DFT results

Zn8In3MgCa2 (space group #115) / MS0 / theoretical band gap: 0.0 eV
(110) Zn2AuZr surface (space group #225), d_slab = 9.0 Å / hybrid DFT (HSE06) / theoretical band gap: 0.0 eV
(100) NiMoSi surface (space group #62), d_slab = 6.0 Å / r2SCAN+rVV10 / theoretical band gap: 0.0 eV
Al5Cu4Rh, (110) surface slab, around 9 Å thick, {310} surface in the parent cubic setting, substitutional Co on the outermost Cu sites / hybrid DFT (HSE06) / theoretical band gap: 0.0 eV
Sr10TeSSe8 (space group #65) / r2SCANh / theoretical band gap: 3.1 eV
(001) VTiO4 surface (space group #12), d_slab = 12.3 Å / hybrid DFT (HSE06) / theoretical band gap: 2.1 eV
CdSnZnO3 (space group P21/m), (010) surface, 8.8 Å film / hybrid DFT (HSE06) / theoretical band gap: 1.8 eV
(10-10) In2Ti6O surface (space group #164), d_slab = 5.1 Å / DFT (LDA) / theoretical band gap: 0.0 eV
Sc2MgB6 (space group #191) / hybrid DFT (HSE06) / theoretical band gap: 0.0 eV
(100) Sn2BaO3 surface (space group #74), d_slab = 9.2 Å / WC / theoretical band gap: 0.9 eV
(100) USiSe surface (space group #139), d_slab = 7.7 Å / DFT (r2SCAN) / theoretical band gap: 0.0 eV
Ni3V (space group #59) / hybrid DFT (HSE06) / theoretical band gap: 0.0 eV
(110) Ni4Sc5Mg surface (space group #123), d_slab = 8.9 Å / hybrid DFT (HSE06) / theoretical band gap: 0.0 eV
(100) FeLaCN surface (space group #129), d_slab = 5.4 Å / BLYP / theoretical band gap: 0.0 eV
NbLa3O7 (space group #63) / CAM-B3LYP / theoretical band gap: 7.6 eV [measured: NbLa3O7 (phase not stated): band gap = 3.9 eV (powder)]
InPt4Sc3 (space group #166) / HSE12s / theoretical band gap: 0.0 eV